According to PW91, GaAlNSb [P3m1] (remark: doubtful) has an average DOS within approximately ±0.2 eV of the Fermi level of 0.287 states/eV per atom and an avg. Fermi velocity vF of 7.727 10⁵ m/s.
At the DFT (PBEsol) level, Ir2PtPdSi4 [Pm] shows a mean atomic volume of 14 Å^3/atom.